Simulation summary

According to LDA, trigonal Sr$_2$MgSe$_3$ (P$\bar{3}$m1, no. 164) has a V/N of 25 A^3/atom.